Relaxed structures from a DFT study of W on Mg's site in MgZnO2 (Pmc21)

They can include metastable forms and reference structures, such as a clean host or a free molecule. Learned potentials proposed many of the starting structures, and made any amorphous part.

A periodic cell (Mg39O80WZn40, charge +2, atomic moments summing to 1.9 μB), relaxed in r2SCAN with forces of up to 0.16 eV/Å left:
160
Lattice="13.0582 0 0 6.5291 5.614 -10.3053 6.5291 11.228 5.1527" pbc="T T T"
Mg 6.53 4.537 -7.652
Mg 9.816 4.635 -7.715
Mg 13.059 4.648 -7.719
Mg 16.299 4.634 -7.714
Zn 11.453 7.503 -7.725
Zn 14.658 7.502 -7.723
Mg 9.816 10.31 -7.732
Mg 13.056 10.29 -7.729
Mg 16.295 10.311 -7.732
Mg 19.584 10.308 -7.713
Zn 8.271 7.544 -7.619
Zn 17.834 7.543 -7.613
O 6.525 6.528 -7.454
O 17.942 9.401 -7.156
O 21.226 9.401 -7.157
O 9.818 6.514 -7.127
O 13.055 6.523 -7.124
O 16.29 6.511 -7.122
O 11.424 9.376 -7.141
O 14.687 9.375 -7.14
O 13.056 12.16 -7.117
O 16.308 12.168 -7.117
O 19.584 12.17 -7.128
O 22.86 12.168 -7.117
Mg 6.528 6.563 -5.264
Mg 13.056 6.567 -5.152
Mg 19.587 12.2 -5.156
Zn 14.803 14.887 -5.191
Zn 24.37 14.887 -5.189
Zn 4.87 3.72 -5.148
Zn 8.192 3.718 -5.147
Zn 11.444 3.725 -5.145
Zn 14.674 3.724 -5.145
Mg 16.293 6.549 -5.138
Mg 9.82 6.551 -5.142
Zn 8.166 9.376 -5.142
Zn 11.427 9.357 -5.145
Zn 14.681 9.357 -5.144
Zn 17.942 9.375 -5.141
Mg 13.058 12.168 -5.148
Mg 16.327 12.167 -5.146
Mg 22.847 12.168 -5.147
Zn 17.97 14.968 -5.144
Zn 21.204 14.97 -5.148
O 6.531 4.706 -4.652
O 8.147 7.458 -4.662
O 17.966 7.457 -4.66
O 9.81 4.679 -4.555
O 16.31 4.678 -4.554
O 11.43 7.475 -4.565
O 14.682 7.475 -4.564
O 19.584 10.316 -4.576
O 17.949 13.093 -4.562
O 21.226 13.094 -4.564
O 13.059 4.694 -4.548
O 9.791 10.302 -4.542
O 13.055 10.306 -4.543
O 16.319 10.302 -4.541
O 11.426 13.072 -4.549
O 14.69 13.073 -4.549
O 13.058 15.87 -4.528
O 16.315 15.938 -4.536
O 19.588 15.937 -4.54
O 22.859 15.937 -4.535
Zn 4.911 1.867 -2.583
Zn 8.154 1.867 -2.582
Mg 6.529 4.663 -2.647
Mg 9.79 4.658 -2.588
Mg 13.057 4.67 -2.589
Mg 16.327 4.658 -2.587
Zn 8.151 7.476 -2.635
Zn 11.428 7.489 -2.576
Zn 14.68 7.488 -2.575
Zn 17.963 7.477 -2.633
Mg 9.792 10.26 -2.565
Mg 13.058 10.261 -2.571
Mg 16.325 10.259 -2.564
Mg 19.587 10.265 -2.601
Zn 11.413 13.053 -2.557
Zn 14.708 13.054 -2.557
Zn 17.965 13.082 -2.576
Zn 21.218 13.08 -2.577
Zn 11.412 1.874 -2.543
Zn 14.708 1.877 -2.542
O 11.432 3.75 -1.979
O 4.906 3.755 -2.014
O 8.153 3.755 -2.017
O 14.684 3.752 -1.979
O 6.528 6.524 -2.025
O 9.781 6.533 -2.003
O 13.055 6.525 -1.96
O 16.331 6.534 -2.004
O 8.151 9.347 -2.012
O 17.966 9.347 -2.009
O 11.425 9.362 -1.983
O 14.691 9.362 -1.982
O 9.778 12.131 -1.957
O 13.06 12.137 -1.97
O 16.343 12.131 -1.958
O 19.59 12.127 -1.978
O 11.398 14.951 -1.991
O 14.72 14.952 -1.99
O 17.967 14.959 -1.976
O 21.208 14.957 -1.975
O 13.059 0.917 -1.682
Mg 3.343 0.937 -0.025
Mg 9.716 0.936 -0.024
Mg 6.53 0.965 0.005
Zn 4.923 3.765 -0.021
Zn 8.138 3.765 -0.025
Zn 11.402 3.872 -0.027
Zn 14.713 3.877 -0.026
Mg 6.53 6.58 -0.044
Mg 9.773 6.601 -0.026
Mg 13.057 6.596 0.009
Mg 16.342 6.6 -0.026
Zn 8.149 9.373 -0.017
Zn 11.43 9.358 0.004
Zn 14.695 9.358 0.005
Zn 17.974 9.368 -0.013
Mg 9.781 12.178 0.013
Mg 13.062 12.167 0.003
Mg 16.342 12.176 0.012
Mg 19.591 12.176 -0.02
W 13.057 0.94 0.363
O 1.669 1.883 0.582
O 4.905 1.886 0.591
O 8.154 1.887 0.591
O 11.388 1.881 0.588
O 3.285 4.716 0.596
O 6.531 4.72 0.601
O 9.774 4.717 0.596
O 13.057 4.692 0.615
O 8.146 7.492 0.575
O 11.413 7.47 0.589
O 14.703 7.469 0.589
O 17.97 7.489 0.575
O 9.787 10.304 0.594
O 13.062 10.301 0.612
O 16.337 10.303 0.594
O 11.425 13.075 0.587
O 14.7 13.074 0.588
O 17.983 13.072 0.644
O 21.198 13.071 0.646
O 19.59 10.335 0.651
Zn 4.905 7.483 2.556
Zn 8.146 7.486 2.557
Zn 11.412 7.496 2.578
Zn 14.696 7.496 2.579
Mg 6.529 10.28 2.616
Mg 9.8 10.267 2.555
Mg 13.058 10.268 2.581
Mg 16.319 10.265 2.555
O 8.162 9.38 3.172
O 11.42 9.377 3.178
O 14.697 9.377 3.176
O 17.955 9.379 3.173
O 9.791 12.138 3.18
O 13.061 12.143 3.188
O 16.33 12.137 3.181

A periodic cell (Mg39O80WZn40, charge +3, atomic moments summing to 0.9 μB), relaxed in r2SCAN with forces of up to 0.17 eV/Å left:
160
Lattice="13.0582 0 0 6.5291 5.614 -10.3053 6.5291 11.228 5.1527" pbc="T T T"
Mg 9.82 4.626 -7.715
Mg 13.058 4.642 -7.731
Mg 16.296 4.624 -7.716
Zn 11.461 7.501 -7.72
Zn 14.654 7.5 -7.72
Mg 9.826 10.308 -7.726
Mg 13.058 10.291 -7.73
Mg 16.288 10.308 -7.724
Mg 19.585 10.3 -7.709
Mg 6.529 4.579 -7.594
Zn 8.251 7.522 -7.514
Zn 17.86 7.519 -7.516
O 6.528 6.548 -7.334
O 17.939 9.391 -7.175
O 21.232 9.394 -7.175
O 9.821 6.507 -7.131
O 13.057 6.511 -7.125
O 16.292 6.505 -7.13
O 11.43 9.371 -7.142
O 14.684 9.37 -7.141
O 13.057 12.163 -7.118
O 16.302 12.17 -7.12
O 19.585 12.162 -7.141
O 22.869 12.169 -7.121
Zn 11.444 3.732 -5.173
Zn 14.675 3.728 -5.175
Mg 6.529 6.558 -5.204
Mg 13.058 6.555 -5.152
Mg 13.057 12.159 -5.151
Mg 19.586 12.186 -5.17
Zn 14.836 14.869 -5.188
Zn 17.985 14.948 -5.154
Zn 21.19 14.948 -5.154
Zn 24.338 14.87 -5.193
Zn 4.868 3.71 -5.149
Zn 8.193 3.707 -5.148
Mg 9.833 6.54 -5.136
Mg 16.282 6.539 -5.135
Zn 11.437 9.347 -5.147
Zn 14.675 9.348 -5.145
Zn 8.174 9.375 -5.142
Zn 17.938 9.373 -5.142
Mg 9.795 12.158 -5.149
Mg 16.321 12.158 -5.149
O 8.165 7.457 -4.661
O 17.95 7.456 -4.659
O 6.531 4.686 -4.642
O 9.812 4.667 -4.552
O 16.305 4.666 -4.552
O 11.438 7.466 -4.561
O 14.678 7.466 -4.561
O 9.799 10.293 -4.555
O 16.315 10.293 -4.554
O 19.585 10.302 -4.594
O 11.434 13.076 -4.553
O 14.682 13.075 -4.552
O 17.948 13.078 -4.581
O 21.225 13.078 -4.582
O 19.588 15.933 -4.55
O 13.06 4.676 -4.547
O 13.056 10.302 -4.542
O 16.328 15.918 -4.533
O 22.849 15.918 -4.535
O 13.059 16.005 -4.48
Zn 4.923 1.865 -2.596
Zn 8.13 1.862 -2.597
Zn 11.296 1.932 -2.628
Zn 14.828 1.936 -2.629
Mg 6.529 4.655 -2.639
Mg 9.779 4.669 -2.587
Mg 13.058 4.664 -2.593
Mg 16.337 4.671 -2.587
Zn 8.158 7.477 -2.632
Zn 11.434 7.483 -2.573
Zn 14.676 7.484 -2.573
Zn 17.958 7.478 -2.63
Mg 9.797 10.252 -2.579
Mg 13.058 10.256 -2.572
Mg 16.319 10.252 -2.578
Mg 19.587 10.26 -2.617
Zn 11.42 13.057 -2.559
Zn 14.696 13.058 -2.558
Zn 17.959 13.072 -2.599
Zn 21.215 13.07 -2.6
O 4.902 3.746 -2.014
O 8.155 3.744 -2.015
O 11.426 3.745 -1.967
O 14.689 3.746 -1.966
O 6.529 6.522 -2.034
O 9.783 6.532 -1.995
O 13.056 6.509 -1.953
O 16.33 6.534 -1.996
O 8.152 9.348 -2.024
O 17.965 9.348 -2.022
O 11.426 9.355 -1.984
O 14.69 9.355 -1.983
O 9.782 12.127 -1.986
O 13.058 12.133 -1.972
O 16.334 12.127 -1.985
O 19.587 12.122 -2.002
O 17.969 14.948 -1.991
O 21.205 14.947 -1.992
O 11.401 14.955 -1.994
O 14.716 14.956 -1.993
O 13.06 0.947 -1.683
Mg 19.588 12.173 -0.051
Mg 3.386 0.898 -0.031
Mg 9.673 0.897 -0.033
Mg 6.53 0.963 0.007
Zn 4.935 3.761 -0.023
Zn 8.131 3.759 -0.023
Zn 11.384 3.916 -0.027
Zn 14.727 3.919 -0.026
Mg 6.53 6.584 -0.049
Mg 9.765 6.607 -0.02
Mg 13.058 6.597 0.015
Mg 16.351 6.604 -0.02
Zn 8.15 9.372 -0.035
Zn 11.431 9.353 0.001
Zn 14.693 9.351 0.002
Zn 17.97 9.369 -0.033
Mg 9.79 12.161 -0.025
Mg 13.059 12.157 -0.004
Mg 16.331 12.162 -0.024
W 13.059 0.993 0.212
O 1.646 1.776 0.538
O 11.412 1.776 0.536
O 4.908 1.885 0.593
O 8.153 1.885 0.593
O 3.292 4.71 0.599
O 6.532 4.724 0.598
O 9.766 4.714 0.602
O 13.055 4.665 0.611
O 8.141 7.501 0.578
O 11.411 7.462 0.588
O 14.706 7.461 0.59
O 17.976 7.497 0.577
O 9.783 10.3 0.585
O 13.061 10.294 0.609
O 16.337 10.301 0.585
O 19.588 10.339 0.633
O 11.419 13.064 0.581
O 14.701 13.062 0.581
O 17.975 13.066 0.607
O 21.203 13.064 0.606
Mg 9.802 10.256 2.541
Mg 16.314 10.257 2.54
Zn 4.909 7.485 2.556
Zn 8.145 7.487 2.558
Zn 11.412 7.491 2.576
Zn 14.7 7.49 2.579
Mg 6.53 10.249 2.575
Mg 13.058 10.259 2.576
O 8.154 9.396 3.187
O 11.418 9.372 3.172
O 14.698 9.373 3.172
O 17.962 9.395 3.183
O 9.793 12.129 3.179
O 13.056 12.134 3.189
O 16.323 12.13 3.177

A periodic cell (Mg39O80WZn40, atomic moments summing to 1.8 μB), relaxed in r2SCAN with forces of up to 0.11 eV/Å left:
160
Lattice="13.0582 0 0 6.5291 5.614 -10.3053 6.5291 11.228 5.1527" pbc="T T T"
O 17.776 6.452 -9.145
Mg 16.329 4.704 -7.768
Mg 16.36 10.244 -7.76
Mg 6.522 4.679 -7.722
Mg 9.802 4.656 -7.704
Mg 13.059 4.656 -7.699
Zn 8.139 7.486 -7.722
Zn 11.422 7.497 -7.731
Zn 14.686 7.483 -7.695
Mg 9.795 10.276 -7.73
Mg 13.078 10.271 -7.723
Mg 19.576 10.265 -7.746
Zn 17.919 7.447 -7.415
O 9.774 6.551 -7.157
O 21.216 9.359 -7.159
O 13.038 6.541 -7.129
O 17.966 9.348 -7.088
O 11.433 9.379 -7.145
O 14.716 9.374 -7.14
O 13.075 12.145 -7.123
O 16.344 12.114 -7.131
O 19.581 12.127 -7.107
O 22.859 12.148 -7.126
O 6.581 6.521 -7.018
O 16.236 6.517 -6.969
Zn 8.164 3.748 -5.162
Zn 4.906 3.756 -5.159
Zn 14.72 3.757 -5.161
Mg 9.793 6.588 -5.175
Mg 13.06 6.592 -5.159
Zn 8.157 9.361 -5.151
Mg 16.326 12.166 -5.156
Zn 21.105 14.874 -5.177
Zn 11.442 3.736 -5.093
Mg 6.557 6.555 -5.058
Zn 11.427 9.369 -5.148
Zn 14.702 9.368 -5.146
Zn 17.947 9.36 -5.085
Mg 19.562 12.147 -5.142
Mg 13.067 12.187 -5.148
Mg 22.849 12.183 -5.149
Zn 14.73 14.952 -5.147
Zn 17.943 14.961 -5.137
Zn 24.435 14.964 -5.131
Mg 16.292 6.552 -5.029
O 9.786 4.718 -4.585
O 13.091 4.719 -4.583
O 11.422 7.484 -4.578
O 9.79 10.31 -4.552
O 13.063 10.316 -4.551
O 11.43 13.08 -4.562
O 14.706 13.078 -4.556
O 22.717 15.765 -4.59
O 13.086 15.903 -4.576
O 6.538 4.677 -4.512
O 16.343 4.673 -4.496
O 8.182 7.491 -4.536
O 14.669 7.502 -4.525
O 17.959 7.463 -4.532
O 16.324 10.314 -4.504
O 19.588 10.292 -4.515
O 21.189 13.021 -4.548
O 17.947 13.078 -4.546
O 16.324 15.927 -4.526
O 19.555 15.919 -4.525
Zn 4.937 1.88 -2.586
Zn 8.164 1.876 -2.576
Zn 14.802 1.922 -2.58
Mg 9.782 4.704 -2.608
Mg 13.097 4.717 -2.615
Zn 11.423 7.497 -2.586
Mg 9.795 10.284 -2.576
Mg 13.065 10.286 -2.579
Zn 11.432 13.11 -2.569
Zn 14.709 13.097 -2.56
Zn 17.966 13.104 -2.555
Zn 21.227 13.104 -2.562
Mg 6.549 4.649 -2.545
Mg 16.358 4.669 -2.538
Zn 8.174 7.51 -2.549
Zn 14.697 7.523 -2.544
Zn 17.973 7.497 -2.532
Mg 16.336 10.295 -2.53
Mg 19.598 10.288 -2.545
Zn 11.417 1.936 -2.431
O 11.441 3.867 -2.118
O 4.92 3.749 -1.966
O 8.188 3.752 -1.982
O 14.709 3.787 -1.996
O 6.545 6.53 -1.965
O 16.332 6.548 -1.962
O 9.796 6.557 -1.967
O 13.066 6.575 -1.98
O 8.168 9.387 -1.959
O 11.43 9.383 -2
O 14.697 9.4 -1.967
O 17.971 9.379 -1.954
O 9.803 12.153 -1.968
O 13.066 12.157 -1.976
O 11.419 15.001 -1.997
O 14.681 14.987 -1.999
O 21.238 14.987 -1.99
O 16.34 12.165 -1.921
O 19.591 12.155 -1.931
O 17.957 14.977 -1.947
Zn 11.581 3.587 -0.081
Mg 9.675 0.804 -0.026
Mg 3.271 0.931 -0.024
Mg 6.513 0.951 0.022
Zn 4.919 3.746 0.018
Zn 8.238 3.732 0.007
Zn 14.655 3.818 -0.021
Mg 9.837 6.529 0.002
Mg 6.558 6.557 0.012
Mg 13.063 6.626 -0.015
Mg 16.337 6.579 0.015
Zn 8.177 9.354 0.029
Zn 11.431 9.374 -0.014
Zn 14.701 9.381 0.02
Zn 17.987 9.362 0.038
Mg 9.811 12.189 0.001
Mg 13.076 12.192 -0.008
Mg 19.603 12.193 0.039
W 12.727 1.15 0.13
Mg 16.358 12.196 0.059
O 1.567 1.83 0.47
O 8.164 1.841 0.613
O 4.875 1.861 0.588
O 9.909 4.631 0.572
O 3.27 4.689 0.599
O 6.574 4.678 0.605
O 13.094 4.797 0.612
O 8.198 7.455 0.588
O 11.429 7.502 0.593
O 14.71 7.496 0.584
O 17.983 7.468 0.598
O 9.806 10.321 0.604
O 13.058 10.326 0.604
O 16.346 10.309 0.617
O 11.445 13.096 0.581
O 14.704 13.096 0.592
O 21.241 13.098 0.603
O 19.613 10.325 0.669
O 17.991 13.084 0.703
Zn 4.915 7.485 2.592
Zn 8.187 7.466 2.578
Zn 11.438 7.479 2.578
Zn 14.678 7.454 2.57
Mg 16.317 10.235 2.583
Mg 6.561 10.275 2.645
Mg 9.816 10.263 2.568
Mg 13.052 10.275 2.572
O 14.666 9.339 3.14
O 8.195 9.35 3.17
O 11.434 9.357 3.179
O 17.972 9.373 3.18
O 9.848 12.133 3.168
O 13.075 12.141 3.2
O 16.311 12.113 3.172
O 19.752 12.172 3.333

A periodic cell (Mg39O80WZn40, charge +1, atomic moments summing to 2.6 μB), relaxed in r2SCAN with forces of up to 0.20 eV/Å left:
160
Lattice="13.0582 0 0 6.5291 5.614 -10.3053 6.5291 11.228 5.1527" pbc="T T T"
Mg 6.529 4.679 -7.754
Mg 9.798 4.645 -7.719
Mg 16.319 4.644 -7.719
Mg 13.059 4.655 -7.725
Zn 11.437 7.491 -7.712
Zn 14.673 7.487 -7.71
Mg 9.789 10.274 -7.728
Mg 13.057 10.274 -7.725
Mg 16.323 10.273 -7.728
Mg 19.584 10.291 -7.694
Zn 8.187 7.474 -7.568
Zn 17.918 7.476 -7.569
O 6.524 6.537 -7.108
O 9.817 6.516 -7.103
O 13.054 6.525 -7.116
O 16.293 6.513 -7.101
O 11.421 9.372 -7.14
O 14.691 9.37 -7.14
O 17.952 9.368 -7.133
O 21.217 9.368 -7.134
O 13.057 12.146 -7.127
O 16.328 12.14 -7.121
O 22.845 12.141 -7.122
O 19.586 12.161 -7.106
Zn 4.908 3.747 -5.161
Zn 8.157 3.745 -5.161
Zn 11.433 3.754 -5.161
Zn 14.694 3.754 -5.16
Mg 13.057 12.19 -5.155
Zn 14.693 14.982 -5.158
Zn 24.474 14.983 -5.16
Mg 6.527 6.558 -5.118
Mg 9.809 6.562 -5.127
Mg 13.056 6.574 -5.146
Mg 16.304 6.562 -5.125
Zn 8.164 9.366 -5.131
Zn 11.424 9.363 -5.145
Zn 14.682 9.363 -5.145
Zn 17.943 9.366 -5.131
Mg 16.316 12.189 -5.147
Mg 19.587 12.185 -5.139
Mg 22.859 12.19 -5.148
Zn 17.965 14.958 -5.141
Zn 21.207 14.959 -5.143
O 9.793 4.686 -4.551
O 13.062 4.697 -4.551
O 8.166 7.472 -4.575
O 11.431 7.481 -4.555
O 14.682 7.481 -4.555
O 17.946 7.473 -4.573
O 19.584 10.307 -4.551
O 11.434 13.108 -4.565
O 14.683 13.107 -4.565
O 17.953 13.082 -4.559
O 21.222 13.083 -4.559
O 13.056 16.028 -4.603
O 6.532 4.689 -4.535
O 16.329 4.687 -4.548
O 9.795 10.316 -4.547
O 13.054 10.319 -4.546
O 16.314 10.315 -4.546
O 16.329 15.906 -4.537
O 19.587 15.929 -4.543
O 22.842 15.907 -4.536
Zn 4.908 1.873 -2.575
Zn 8.155 1.873 -2.574
Zn 11.343 1.928 -2.632
Zn 14.776 1.933 -2.629
Mg 6.529 4.655 -2.565
Mg 9.77 4.68 -2.582
Mg 13.058 4.678 -2.585
Mg 16.346 4.68 -2.58
Zn 8.157 7.492 -2.575
Zn 11.425 7.496 -2.567
Zn 14.681 7.495 -2.567
Zn 17.949 7.493 -2.574
Mg 9.798 10.277 -2.576
Mg 13.058 10.28 -2.573
Mg 16.317 10.277 -2.575
Mg 19.587 10.269 -2.579
Zn 11.44 13.103 -2.573
Zn 14.689 13.104 -2.573
Zn 17.961 13.091 -2.572
Zn 21.228 13.091 -2.573
O 4.897 3.75 -1.981
O 8.162 3.75 -1.981
O 11.41 3.775 -2.01
O 14.705 3.778 -2.007
O 6.525 6.534 -1.983
O 9.788 6.542 -1.973
O 13.054 6.537 -1.958
O 16.32 6.542 -1.972
O 8.164 9.372 -1.992
O 11.427 9.375 -1.983
O 14.688 9.374 -1.982
O 17.952 9.372 -1.991
O 13.064 12.15 -1.965
O 19.593 12.139 -1.98
O 9.806 12.15 -1.977
O 16.321 12.151 -1.978
O 11.439 14.993 -1.999
O 14.677 14.995 -2
O 17.959 14.972 -1.986
O 21.216 14.972 -1.986
W 13.057 1.286 -0.11
Mg 3.344 0.906 0.007
Mg 9.713 0.906 0.007
Mg 6.529 0.959 0.01
Zn 4.898 3.754 0.005
Zn 8.165 3.753 0.006
Zn 11.462 3.801 -0.027
Zn 14.651 3.804 -0.023
Mg 6.529 6.574 -0.007
Mg 9.796 6.574 0.001
Mg 13.057 6.612 0.013
Mg 16.32 6.573 0.002
Zn 8.173 9.356 -0.004
Zn 11.43 9.369 0.006
Zn 14.694 9.368 0.006
Zn 17.952 9.356 -0.003
Mg 9.804 12.183 -0.012
Mg 13.062 12.187 0.006
Mg 16.32 12.182 -0.014
Mg 19.592 12.171 -0.018
O 4.908 1.873 0.602
O 8.15 1.873 0.604
O 3.241 4.684 0.598
O 6.531 4.703 0.605
O 9.818 4.685 0.598
O 13.055 4.748 0.645
O 8.162 7.474 0.585
O 11.416 7.49 0.597
O 14.699 7.489 0.597
O 17.955 7.473 0.585
O 9.793 10.32 0.605
O 13.061 10.318 0.612
O 16.33 10.32 0.604
O 19.591 10.307 0.599
O 11.426 13.092 0.594
O 14.699 13.092 0.594
O 17.964 13.083 0.578
O 21.218 13.084 0.58
O 1.702 1.802 0.671
O 11.354 1.803 0.67
Zn 4.887 7.463 2.573
Zn 8.17 7.461 2.575
Zn 11.425 7.491 2.588
Zn 14.687 7.491 2.588
Mg 6.53 10.17 2.55
Mg 9.797 10.266 2.572
Mg 13.058 10.273 2.583
Mg 16.319 10.265 2.571
O 19.588 12.076 3.146
O 8.174 9.35 3.164
O 11.425 9.374 3.175
O 14.691 9.374 3.174
O 17.942 9.351 3.163
O 9.782 12.144 3.197
O 13.06 12.146 3.191
O 16.336 12.143 3.197

A periodic cell (Mg39O80WZn40, charge +3, atomic moments summing to 0.9 μB), relaxed in r2SCAN with forces of up to 0.26 eV/Å left:
160
Lattice="13.0582 0 0 6.5291 5.614 -10.3053 6.5291 11.228 5.1527" pbc="T T T"
Mg 9.829 4.633 -7.724
Mg 16.3 4.632 -7.717
Mg 13.062 4.652 -7.729
Zn 11.451 7.509 -7.727
Zn 14.641 7.513 -7.725
Mg 9.822 10.314 -7.735
Mg 13.056 10.297 -7.738
Mg 16.288 10.32 -7.736
Mg 19.589 10.321 -7.712
Mg 6.537 4.536 -7.622
Zn 8.269 7.546 -7.583
O 6.508 6.535 -7.52
Zn 17.833 7.547 -7.502
O 17.944 9.41 -7.172
O 21.227 9.404 -7.169
O 9.813 6.512 -7.136
O 13.049 6.523 -7.13
O 16.283 6.512 -7.134
O 11.428 9.379 -7.146
O 14.686 9.38 -7.144
O 13.06 12.17 -7.13
O 16.31 12.178 -7.128
O 19.591 12.181 -7.139
O 22.87 12.174 -7.126
Zn 4.865 3.709 -5.159
Zn 8.204 3.711 -5.161
Zn 11.45 3.738 -5.167
Zn 14.672 3.722 -5.166
Mg 6.532 6.562 -5.224
Mg 13.055 6.569 -5.157
Mg 9.797 12.163 -5.156
Mg 13.066 12.171 -5.162
Mg 16.334 12.167 -5.158
Mg 19.597 12.209 -5.17
Zn 14.886 14.865 -5.223
Zn 24.321 14.86 -5.215
Zn 18.001 14.979 -5.167
Zn 21.203 14.979 -5.163
Mg 16.278 6.543 -5.137
Mg 9.828 6.551 -5.148
Zn 8.176 9.385 -5.146
Zn 11.436 9.357 -5.15
Zn 14.677 9.358 -5.147
Zn 17.944 9.396 -5.139
O 6.533 4.695 -4.678
O 8.155 7.463 -4.678
O 17.958 7.463 -4.694
O 9.814 4.678 -4.564
O 13.064 4.691 -4.554
O 16.307 4.669 -4.562
O 11.432 7.475 -4.568
O 14.678 7.476 -4.566
O 9.798 10.303 -4.55
O 16.318 10.305 -4.554
O 19.591 10.323 -4.594
O 11.436 13.079 -4.557
O 14.696 13.078 -4.561
O 17.956 13.102 -4.587
O 21.238 13.105 -4.585
O 13.057 10.313 -4.549
O 13.136 15.944 -4.535
O 16.343 15.94 -4.541
O 19.604 15.954 -4.548
O 22.879 15.955 -4.536
Mg 6.527 4.656 -2.665
Zn 4.91 1.863 -2.592
Zn 8.133 1.868 -2.597
Zn 11.32 1.921 -2.598
Zn 14.754 1.904 -2.578
Mg 9.784 4.675 -2.6
Mg 13.061 4.676 -2.6
Mg 16.326 4.66 -2.594
Zn 8.155 7.481 -2.643
Zn 11.433 7.492 -2.579
Zn 14.677 7.491 -2.577
Zn 17.955 7.479 -2.646
Mg 9.795 10.26 -2.574
Mg 13.06 10.264 -2.579
Mg 16.325 10.261 -2.578
Mg 19.589 10.269 -2.618
Zn 11.414 13.049 -2.563
Zn 14.711 13.053 -2.569
Zn 17.967 13.085 -2.607
Zn 21.216 13.083 -2.603
O 6.526 6.523 -2.057
O 14.679 3.745 -1.971
O 4.904 3.751 -2.03
O 8.155 3.755 -2.033
O 11.431 3.754 -1.982
O 9.782 6.539 -2.009
O 13.055 6.521 -1.958
O 16.33 6.532 -2.016
O 17.969 9.348 -2.029
O 8.15 9.351 -2.026
O 11.428 9.364 -1.991
O 14.694 9.364 -1.992
O 9.776 12.135 -1.975
O 13.063 12.143 -1.979
O 16.349 12.135 -1.981
O 19.591 12.131 -1.998
O 11.401 14.953 -2.007
O 14.729 14.954 -2.004
O 17.975 14.956 -1.988
O 21.209 14.956 -1.989
O 13.049 0.895 -1.595
Mg 6.528 6.585 -0.07
Mg 3.332 0.934 -0.024
Mg 9.678 0.94 -0.022
Mg 6.515 0.983 0.003
Zn 4.928 3.774 -0.038
Zn 8.129 3.78 -0.044
Zn 14.712 3.898 -0.025
Zn 11.4 3.964 -0.044
Mg 9.768 6.622 -0.033
Mg 13.065 6.617 0.01
Mg 16.345 6.603 -0.036
Zn 8.148 9.379 -0.033
Zn 11.434 9.365 -0.007
Zn 14.698 9.365 -0.007
Zn 17.973 9.373 -0.035
Mg 9.78 12.174 -0.009
Mg 13.062 12.166 -0.009
Mg 16.341 12.174 -0.019
Mg 19.588 12.178 -0.045
W 12.995 0.928 0.33
O 11.432 1.888 0.538
O 1.592 1.823 0.587
O 4.884 1.898 0.586
O 8.142 1.906 0.589
O 3.282 4.713 0.59
O 6.527 4.73 0.588
O 9.764 4.731 0.589
O 13.062 4.701 0.614
O 8.137 7.502 0.558
O 11.412 7.475 0.581
O 14.714 7.478 0.584
O 17.973 7.496 0.557
O 9.785 10.307 0.579
O 13.066 10.304 0.602
O 16.343 10.311 0.583
O 19.587 10.344 0.638
O 11.42 13.069 0.58
O 14.704 13.07 0.579
O 17.982 13.074 0.626
O 21.193 13.067 0.634
Zn 4.911 7.479 2.531
Zn 8.15 7.485 2.533
Mg 9.807 10.27 2.535
Mg 16.323 10.273 2.538
Zn 11.417 7.501 2.569
Zn 14.707 7.503 2.572
Mg 6.532 10.255 2.588
Mg 13.065 10.271 2.567
O 8.168 9.388 3.159
O 11.426 9.385 3.163
O 14.707 9.387 3.168
O 17.961 9.386 3.171
O 9.779 12.138 3.182
O 13.056 12.144 3.186
O 16.326 12.142 3.192
